Sn3Te2Se [Cm, No. 8] / r²SCAN+rVV10 / volume 30 Å³ per atom